Pt7Cu2 (P-31m), Ag substituting for Cu, 1 in 6 by DFT-HSE06 → density of states within about 0.4 eV of the Fermi level 0.673 states/eV per atom
NbCaO3 (R-3m, no. 166) by DFT-r2SCAN → density of states within about 0.4 eV of the Fermi level 0.239 states/eV per atom
La5Pb3S (P63/mcm), neutral N interstitial, 36-atom cell by DFT-PBEsol → density of states within about 0.4 eV of the Fermi level 0.698 states/eV per atom
SnPdLu (P31m, no. 157) by DFT-PBEsol → density of states within about 0.4 eV of the Fermi level 0.386 states/eV per atom
Al2VNb (P4/mmm, no. 123) by HSEsol → density of states within about 0.4 eV of the Fermi level 0.480 states/eV per atom
NiRu3Zr2Si2Ge (Amm2, no. 38) by DFT (LDA) → density of states within about 0.4 eV of the Fermi level 0.624 states/eV per atom
Hf2TaNb3C6 (P-3m1), neutral C vacancy (next to 6 Nb), 48-atom cell by DFT-r2SCAN → density of states within about 0.4 eV of the Fermi level 0.294 states/eV per atom
Rh5VMg2B2 (P4/mbm, no. 127) by DFT-HSE06 → density of states within about 0.4 eV of the Fermi level 0.248 states/eV per atom, spin polarisation near the Fermi level 11.02 %, largest spin moment on one atom 1.325 μB